We ran HSE06-D3(BJ)//r²SCAN+rVV10 on the etch step (*NH)2(*O)Si(OH) + H2O(g) + H2O(g) → (*NH)2Si(OH)2 + *OH + H2O(g) (H2O breaking the Si-O back bond, with a second H2O as the proton's relay) on amorphous Si2N2O with 1.7 × 10¹⁴ NH2/cm², 3.4 × 10¹⁴ OH/cm² and 3.4 × 10¹⁴ NH/cm² (Si site with initial bond lengths Si-O 1.62, 1.66 Å and Si-N 1.70, 1.73 Å, breaking the 1.66 Å bond, 1.18 nm² cell) (remark: r2SCAN+rVV10 missed its lab check on barriers; its edge-sharing tetrahedra may be unusually reactive; one patch of a glass that a learned potential made; one site of one small amorphous model; the surface is metastable, as it has a lower form) and found that its reaction barrier measured from the adsorbed initial state is 2.46 eV, its relative TS energy (separated reactants = 0) is 1.06 eV and its E(TS) − E(adsorbed products) is 1.97 eV.
When one S atom on free-standing monolayer 1H-WS2 with two S vacancies, one in each face and as close as they can be is calculated with rev-vdW-DF2 on r²SCAN+rVV10 geometries (remark: barely checked against measurements), the Eb (most stable site, vs. free atom, positive when bound) is 5.96 eV and the deepest-site energy with respect to the adsorbed atom on the undefected layer is -3.98 eV.
When interstitial H in amorphous In-Si oxide (In:Si = 5:1) (155-atom sample no. 1) is calculated with DD-PBE0 (remark: a learned potential made the glass; not checked against measurements), the (+1/-1) transition level below the conduction band minimum (most stable site for each charge state, hydride only for charge -1) is -0.49 eV and the trap depth below EC of the (+1/-1) level, with the energetically preferred site taken for each charge is -0.30 eV.
We ran r²SCAN with HSE06 band edges + a polaron self-interaction correction on a gadolinium-on-silicon substitution (Gd_{Si}) in HfSiO4 [I41/amd] (remark: a charge may not be stable; this method missed its lab check on levels) and found that its zero-phonon energy for electron capture at a centre of charge 0 is 4.93 eV, its relaxation energy E_rel (electron capture, initial charge 0) is 1.45 eV, its average phonon energy for electron capture in charge state 0 is 85 meV, its lower bound to the Huang-Rhys S factor for electron capture at a centre in charge state 0 is 17.1, its classical electron capture barrier for charge state 0 is 2.08 eV and its emission FWHM at 300 K for electron capture in charge state 0 is 0.86 eV.